Computed values

SrZn2In [Pmma] was studied in r²SCAN, where its interband ε2 (0.5 eV) equals 30, its interband ε2 (0.75 eV) equals 18, its interband ε2 (1 eV) equals 23, its interband ε2 (1.25 eV) equals 27, its interband ε2 (1.5 eV) equals 25 and its interband ε2 (2 eV) equals 20.

C12H8ClNO5S [P-1] was studied in HSE06, where its calculated band gap equals 3.2 eV.

monoclinic Ag₂MnV₂Te₆ [C2/m] was studied in r²SCAN+rVV10, where its volume equals 26 Å³ per atom.

orthorhombic ScMgGe [Pnma] was studied in r²SCAN, where its field gradient Vzz (Sc) equals -0.76 ×10²¹ V/m², its field gradient's asymmetry (Sc) equals 0.16, its quadrupole coupling size (Sc) equals 4.02 MHz, its highest NQR line (Sc) equals 0.858 MHz, its field gradient Vzz (Mg) equals -0.31 ×10²¹ V/m² and its field gradient's asymmetry (Mg) equals 0.99.